* hexagonal lanthanum oxide [P-3m1], Y_{La}–Hf_{La} center, charge 0, spin 1/2, about C1 symmetry, nucleus: Y with 5 O at 2.22 to 2.43 Å, part of the defect, 3.58 Å from the atom with the most spin: DD-PBE0 on HSE06 geometries (remark: the isotropic part lacks core polarization) isotropic ⁸⁹Y hyperfine coupling a -0.41 MHz, axial ⁸⁹Y hyperfine coupling b (A∥ = a + 2b) -1.24 MHz
* zircon-type ZrSiO4, Y_{Zr}–F_{O} center, charge +1, spin 1/2, about C1 symmetry, nucleus: Y with 7 O at 2.15 to 2.62 Å and 1 F at 2.34 Å, part of the defect, 2.62 Å from the atom with the most spin: r²SCAN on HSE06 geometries (remark: the isotropic part lacks core polarization) isotropic ⁸⁹Y hyperfine coupling a 3.10 MHz, axial ⁸⁹Y hyperfine coupling b (A∥ = a + 2b) -1.13 MHz
* 2H-aluminum nitride, Y_{Al}–Ge_{Al} center, charge 0, spin 1/2, about C1 symmetry, nucleus: Y with 5 N at 2.16 to 2.93 Å, part of the defect, 2.92 Å from the atom with the most spin: PBEsol on HSE06 geometries (remark: this charge is never the stable one; the isotropic part lacks core polarization) isotropic ⁸⁹Y hyperfine coupling a -15.6 MHz, axial ⁸⁹Y hyperfine coupling b (A∥ = a + 2b) -5.59 MHz
* cubic Y2O3 [Ia-3], interstitial O next to interstitial O, charge +1, spin 1/2, about C1 symmetry, nucleus: Y with 6 O at 2.16 to 2.32 Å, 2.3 Å from the atom with the most spin: PBEsol on HSE06 geometries (remark: the isotropic part lacks core polarization) isotropic ⁸⁹Y hyperfine coupling a 2.64 MHz, axial ⁸⁹Y hyperfine coupling b (A∥ = a + 2b) -0.23 MHz
* monoclinic ZrO2 [P21/c], N on O's site next to Y on Zr's site, charge +1, spin 1/2, on the O site with 3 Zr at a mean 2.09 Å, about C1 symmetry, nucleus: Y with 6 O at 2.17 to 2.32 Å and 1 N at 3.02 Å, part of the defect, 3.02 Å from the atom with the most spin: PBEsol on HSE06 geometries (remark: the isotropic part lacks core polarization) isotropic ⁸⁹Y hyperfine coupling a -0.01 MHz, axial ⁸⁹Y hyperfine coupling b (A∥ = a + 2b) -0.08 MHz
* HfZrO4 [Pc], Y on Zr's site next to Y on Zr's site, polar orthorhombic phase, Hf and Zr in alternate (001) planes, charge -1, spin 1/2, about C1 symmetry, nucleus: Y with 7 O at 2.16 to 2.35 Å, part of the defect, 4.43 Å from the atom with the most spin: r²SCAN on HSE06 geometries (remark: this charge is never the stable one; the isotropic part lacks core polarization) isotropic ⁸⁹Y hyperfine coupling a -0.70 MHz, axial ⁸⁹Y hyperfine coupling b (A∥ = a + 2b) -0.17 MHz